Simulation summary

Q: What does DFT (PBEsol) give for Sr$_3$Zn$_3$BiAs$_2$H$_3$ (No. 146) (P = 7.5 GPa)?
A: The lowest zone-center optical phonon frequency (negative if imaginary) is 77.43 cm^-1.

Q: What does r2SCAN meta-GGA give for Cu$_3$VS$_3$Se (No. 160) (uniaxial strain ε = -0.75% along [11$\bar{2}$0])?
A: The lowest zone-center optical phonon frequency (negative if imaginary) is 87.33 cm^-1, the average ε$_∞$ is 7.096 and the long-wavelength index of refraction (isotropic average) is 2.664.

Q: What does DFT-LDA give for Mg$_6$TiO$_8$ (No. 225) (uniaxial strain ε = +1.5% along [001])?
A: The lowest zone-center optical phonon frequency (negative if imaginary) is 188.1 cm^-1.

Q: What does HSE06 hybrid DFT give for Ba$_2$SrSO$_6$ (No. 225)?
A: The lowest zone-center optical phonon frequency (negative if imaginary) is 114.0 cm^-1.

Task: estimate the PET-OMat-S (machine-learned potential) result for ScW$_2$B$_6$ (No. 191).
Answer: lowest zone-center optical phonon frequency (negative if imaginary) 118.7 cm^-1

Task: estimate the r2SCAN meta-GGA result for SrZn5 (F-43m).
Answer: lowest zone-center optical phonon frequency (negative if imaginary) 55.28 cm^-1

Task: estimate the DFT (PBEsol) result for TaTi2Ru3 (P4/mmm).
Answer: lowest zone-center optical phonon frequency (negative if imaginary) 94.85 cm^-1

Task: estimate the DFT (PBEsol) result for Mg$_3$Cd$_2$Se$_5$ (No. 119) (lattice parameters set to Mg$_3$Hg$_2$Se$_5$ values).
Answer: lowest zone-center optical phonon frequency (negative if imaginary) 38.92 cm^-1

Task: estimate the PET-OMAD-S (machine-learned potential) result for Cs$_4$OI$_2$ (No. 139).
Answer: lowest zone-center optical phonon frequency (negative if imaginary) 26.28 cm^-1

Task: estimate the r2SCAN meta-GGA result for Na$_2$ZnSiS$_4$ (No. 82) (lattice parameters set to Na$_2$ZnSiSe$_4$ values).
Answer: lowest zone-center optical phonon frequency (negative if imaginary) 37.93 cm^-1, average ε$_∞$ 3.956, long-wavelength index of refraction (isotropic average) 1.989 and double refraction (n$_e$ − n$_o$) -0.002

Task: estimate the PET-OMat-S (machine-learned potential) result for SrPb$_5$Se$_6$ (No. 12).
Answer: lowest zone-center optical phonon frequency (negative if imaginary) 39.28 cm^-1

Task: estimate the PET-OMAD-S (machine-learned potential) result for Ba$_2$Rh$_2$Si$_3$Ge$_3$ (No. 5) (-2.25% axial strain along [001] at fixed cross-section).
Answer: lowest zone-center optical phonon frequency (negative if imaginary) 79.89 cm^-1